Simulation summary

Compound	Space group	System	expt.	Method	Remark	Result
As2 Au3 La1	C2/m	-	-	WC	-	density of states within about 0.4 eV of the Fermi level 0.203 states/eV per atom
Ag1 Al1 Mg2 Te4	I$\bar{4}$2m	under biaxial strain of -1.5% in the (100) plane	-	GW (G0W0@HSE06)	-	theoretical smallest direct gap 3.186 eV
Lu2IrCo	P4/mmm	at 5 GPa	-	LAK	-	magnetic moment 0.13 μB per atom
MoNi3	P63/mmc	-	-	EAM (force field)	-	lowest optical phonon at the zone centre (negative if imaginary) -91.01 cm⁻¹
Ag2 As1 Pd2 Sb1	P4mm	-	-	BLYP	-	density of states within about 0.2 eV of the Fermi level 0.380 states/eV per atom
Au5 Ti3	P4/mmm	-	-	PBEsol	doubtful: the run may have ended in a false, metastable or unconverged electronic or spin state	magnetic moment 0.00 μB per atom
LiMgPdPb	F-43m	-	-	r2SCAN	-	volume 18.0 Å³ per atom
Al3 Cu1 Ni1 Pt1	Pmm2	under 7.5 GPa pressure	-	PET-OMat-S (machine-learned potential)	-	volume 15.4 Å³ per atom
WMo2Se6	P-6m2	-	-	PBEsol+DMFT	-	largest lasting moment of a d shell in the paramagnet 0.000 μB; largest instantaneous moment of a d shell 1.758 μB
Cd1 K2 O4 Ti1	I$\bar{4}$	applied [001]–[110] shear of +1.12%	-	r2SCAN	-	theoretical smallest direct gap 3.916 eV
Ge1 Mg1 N1 Sr2	P2$_1$/m	-	-	PBEsol	-	formation energy -0.58 eV per atom
Br6 Cs1 I1	P$\bar{1}$	P$\bar{1}$ starting geometry	-	SevenNet-0+D3(BJ) (machine-learned potential)	-	formation energy -0.86 eV per atom
MoFe8	I4/mmm	-	-	r2SCAN	doubtful	magnetic moment 1.96 μB per atom
C$_6$H$_{14}$As$_4$O$_4$Te$_2$	P$\bar{1}$	-	-	r²SCAN+D3(BJ)	-	hole mass (harmonic mean over directions) 1.758 m_e
LiPAsN	I212121	-	-	PET-OMat-S (machine-learned potential)	without LO-TO splitting	highest zone-center phonon 792 cm⁻¹
Co1 In1	C2/m	-	-	HSE06	-	magnetic moment 0.83 μB per atom
rhombohedral Lu$_6$MoO$_{12}$	-	uniaxial strain ∥ [0001]: -1%	-	PET-OMat-S+D3(BJ) (machine-learned potential)	-	volume 12.5 Å³ per atom
Cs1 Ge1 S5 Ta1	P$\bar{1}$	under biaxial strain of +3.6% in the (001) plane	unstrained Cs1 Ge1 S5 Ta1 (triclinic): band gap 1.99 eV	HSE06	-	theoretical band gap 2.04 eV
Mn1 Na2 O4 Sn1	P2/m	AFM, alternating (010) planes	-	PBEsol	-	volume 11.9 Å³ per atom
Ga2TeS	P4/mmm	at 3 GPa	-	rSCAN	-	mean Fermi velocity 9.438 10⁵ m/s
Au1 Cs1 Hg1 Te2	Cmme	-	-	MGGAC	-	hole mass (harmonic mean over directions) 0.578 m_e
Al1 Co2 Ga2	P$\bar{3}$m1	-	-	LDA	-	density of states within about 0.2 eV of the Fermi level 0.772 states/eV per atom
ZrZn2	Fd-3m	on the lattice of ZrCo2	-	r2SCAN	-	density of states within about 0.2 eV of the Fermi level 0.980 states/eV per atom
Au1 C4 Cu1 Rb2	P4/mmm	-	-	DSH	-	theoretical smallest direct gap 4.464 eV
Ba1 N2 Si1	I$\bar{4}$2d	-	-	LAK	-	formation energy -1.21 eV per atom
B2 N5 Sc3	I$\bar{4}$m2	-	-	PET-MAD-S 1.6 (machine-learned potential)	without LO-TO splitting	highest zone-center phonon 974 cm⁻¹
B2 RhAl	Pm-3m	-	-	PBEsol+DMFT	-	largest lasting moment of a d shell in the paramagnet 0.050 μB; largest instantaneous moment of a d shell 1.120 μB; mass enhancement of the quasiparticles 1.075
Hf2InTe4	P2/m	+1% uniaxial strain along [010]	-	PBEsol	-	density of states within about 0.2 eV of the Fermi level 0.415 states/eV per atom; energy relative to the unstrained cell 0.489 meV/atom; uniaxial stress, positive in tension 0.483 GPa
CmPd$_3$	Pm$\bar{3}$m	-	-	PBEsol	-	formation energy -0.79 eV per atom
Ca2 F2 S1	P$\bar{3}$m1	-	-	TASK	doubtful	hole mass (harmonic mean over directions) 1.276 m_e
Mg2CdZnSe4	I-42m	-	-	vdW-DF2	-	hole mass (harmonic mean over directions) 0.320 m_e
Bi2 Sb4 Se1 Te8	P3m1	applied [1$\bar{1}$00]–[11$\bar{2}$0] shear of +2.25%	-	HSE06+D3	-	theoretical band gap 0.45 eV